{"compound": "AlF3", "system": "recoiling Al atom, α-AlF3 structure, bonded to 6 F, 176-atom cell at 0 K, kicked along [1 -0.81 -0.19 0.09], 38° from pointing at a bonded neighbour, on a line that passes 1.0 Å from the F atom 3.4 Å ahead, one trajectory after a recoil of 42.8 eV", "method": "HSE06 on r2SCAN geometries", "remark": "not checked against measurements", "energy stored in the relaxed damage [eV]": 5.43}